{"compound": "Ni9LuYMg", "space_group": "R3m", "method": "vdW-DF-cx", "remark": "doubtful: it includes the strain energy of another functional's geometry", "ΔE_mix vs. R3m MgY2Ni9 and R3m MgLu2Ni9 [meV per atom]": -8.100}